TiPt2Al (Fm-3m) by PBEsol => density 12.87 g cm⁻³, mean nearest-neighbour distance 2.691 angstrom, unit cell dimension a 6.214 angstrom, avg. NN distance at the Pt site (8 neighbors) 2.691 angstrom
Ag2Au (I4/mmm), +2% biaxial strain in the (001) plane by r²SCAN => softest optical mode frequency at q = 0 (negative if unstable) 84.79 1/cm
ordered K0.5Na0.5ZrO3 (Cm) by PBEsol (remark: doubtful: two programs disagree under PBEsol) => harmonic average of the effective mass of holes over crystal directions 5.511 m₀
ordered Cd0.4Zn0.6Se0.6Te0.4 (R3m), +1% biaxial strain in the (11-20) plane, other dimensions held by r²SCAN (remark: without LO-TO splitting) => ω_max(Γ) 224 1/cm
O2 Te1 (Fdd2), at 15 GPa by HSE06+BSE => Eb (lowest direct exciton) 0.353 eV, lowest optically allowed excitonic transition energy 4.679 eV, index of refraction at 589 nm (excitons included) 2.477; vs observed: O2 Te1 (phase not stated) at ambient pressure: refractive index = 2.35 (visible)
Ti2CAs (R3m) by PBEsol => DOS within ~0.2 eV of EF 0.596 states/eV per atom, average electron speed at the Fermi level 3.903 10⁵ m/s, G_Hill 78.51 GPa, E_Hill 205.2 GPa, C11 238.1 GPa, C12 146.1 GPa
Bi1 K3 Se4 (Cmmm) by HSE06 => computed band gap 0.0 eV
S5 Se1 W2 Zr1 (Cm), at 6 GPa by LDA => V/N 17 Å³ per atom